{"formula": "Ga7 P6 Sb1", "sg": "R3m", "case": "on the lattice of In7P6Sb", "xc": "HSE06", "calculated band gap Eg [eV]": 0.0}
{"formula": "Hf1 Mo1 S8 Sn2", "sg": "C2/m", "case": "at 2 GPa", "xc": "r2SCAN", "density of electronic states g(E) within roughly 0.4 eV on either side of the Fermi level [states/eV per atom]": 0.432}
{"formula": "ZrTi3N4O2", "sg": "Amm2", "xc": "MACE-MPA-0 (machine-learned potential)", "modulus of rigidity (Hill average) [GPa]": 34.49, "Young's modulus (Voigt–Reuss–Hill average) [GPa]": 95.78, "max. Γ phonon freq. (computed cell) [1/cm]": 775.0, "energy relative to the composition-weighted average of Zr2N2O and Ti2N2O in their I4/mmm forms [meV/atom]": 6.923, "polycrystalline Poisson's ratio ν (Hill average)": 0.389, "polycrystalline longitudinal elastic wave velocity vl [km s⁻¹]": 7.359}
{"formula": "K1 Rh1 Se2", "sg": "R3m", "xc": "PBEsol", "hole eff. mass (directional harmonic avg.) [m_0]": 1.297, "modulus of rigidity (Hill average) [GPa]": 29.19, "Young's modulus (Voigt–Reuss–Hill average) [GPa]": 75.00, "C11 [GPa]": 115.5, "C12 [GPa]": 45.28}
{"formula": "C3 Mo1 Si1 Ti1", "sg": "P3m1", "xc": "r2SCAN", "enthalpy of formation [eV per atom]": 0.0}
{"formula": "Ir3 P4 Rh1 S4", "sg": "R3", "xc": "HSE06", "enthalpy of formation [eV per atom]": -1.0}
{"formula": "tetradymite-type Sb2SeTe2", "case": "+4.5% shear strain between [1-100] and [0001]", "xc": "rVV10", "min. optical phonon freq. at Γ (imag. as negative) [1/cm]": 39.72}
{"formula": "Cd4 Mg2 Se5 Te1", "sg": "P3m1", "xc": "PBEsol", "volume per atom [Å³ per atom]": 28}
{"formula": "W2CSi", "sg": "Pmn21", "xc": "r2SCAN", "density of electronic states g(E) within roughly 0.2 eV on either side of the Fermi level [states/eV per atom]": 0.445}
{"formula": "Al1 Cu1 Fe1", "sg": "P4/nmm", "xc": "SCAN", "density of electronic states g(E) within roughly 0.2 eV on either side of the Fermi level [states/eV per atom]": 0.367, "spin polarization ratio near the Fermi energy [%]": -15.25, "maximum atom-resolved spin moment [μ_B]": 2.383}
{"formula": "Hf2 K1 O6 Sc1", "sg": "Imm2", "xc": "PBEsol", "volume per atom [Å³ per atom]": 13}
{"formula": "In2O3", "sg": "Pbcn", "case": "+1.5% uniaxial strain along [010], other dimensions held", "xc": "r2SCAN+D4", "min. optical phonon freq. at Γ (imag. as negative) [1/cm]": 96.79, "relative permittivity εr (electronic contribution, averaged over directions)": 4.722, "static refractive index n(0) averaged over directions": 2.173, "experimental value": "unstrained In2O3 (Ia-3): electronic permittivity = 4.5, refractive index = 2.043 (single crystal, at 800 nm)"}
{"formula": "VAl", "sg": "Pmma", "xc": "RPA@r2SCAN", "enthalpy of formation [eV per atom]": -0.2}
{"formula": "Hf5 Ni1", "sg": "P4/mmm", "xc": "PBEsol", "density of electronic states g(E) within roughly 0.2 eV on either side of the Fermi level [states/eV per atom]": 0.993, "modulus of rigidity (Hill average) [GPa]": 53.00, "Young's modulus (Voigt–Reuss–Hill average) [GPa]": 138.9, "C11 [GPa]": 211.6, "C12 [GPa]": 63.65, "C13 [GPa]": 98.66}
{"formula": "C1 Si1", "sg": "P-6m2", "case": "-1% uniaxial strain along [0001]", "xc": "HSE06", "calculated band gap Eg [eV]": 2.6, "experimental value": "unstrained C1 Si1 (4H): band gap = 3.2 eV (approximate value)"}
{"formula": "Ba1 Pb1 Se2", "sg": "P4/mmm", "xc": "rSCAN", "average electron effective mass [m_0]": 0.18}